Calculated properties

calcium magnesium bromide CaMg2Br6, two-dimensional crystal
functional: r2SCAN
VBM depth below vacuum: 7.76 eV

molybdenum(IV) sulfide (MoS2), two-dimensional crystal, ε_biax = -1.2% in plane
functional: RPBE
VBM depth below vacuum: 5.78 eV

GeBi2Te4, two-dimensional crystal
functional: HSE06@PBE
remark: doubtful
VBM depth below vacuum: 5.41 eV

GeBiSbTe4, two-dimensional crystal, -1% in-plane uniaxial strain perpendicular to the shortest lattice vector
functional: PBE
remark: doubtful
VBM depth below vacuum: 5.17 eV

HfSSe, two-dimensional crystal
functional: PBEsol
VBM depth below vacuum: 5.71 eV

cadmium(II) sulfide (CdS), two-dimensional crystal
functional: vdW-DF2
VBM depth below vacuum: 5.55 eV

zirconium platinum selenide ZrPtSe4, two-dimensional crystal
functional: revPBE
VBM depth below vacuum: 5.15 eV

indium(II) telluride (InTe), two-dimensional crystal
functional: LDA
VBM depth below vacuum: 5.66 eV

Sb2SeTe2, two-dimensional crystal
functional: WC
remark: doubtful
VBM depth below vacuum: 5.02 eV

Si3C5, two-dimensional crystal, ε_biax = -1.6% in plane
functional: PBEsol
remark: doubtful
VBM depth below vacuum: 4.70 eV

SbInSe2Te, two-dimensional crystal, at the lattice parameters of SbGaSe2Te
functional: PBEsol
remark: doubtful
VBM depth below vacuum: 4.45 eV

VSeTe, two-dimensional crystal
functional: r2SCAN
VBM depth below vacuum: 5.44 eV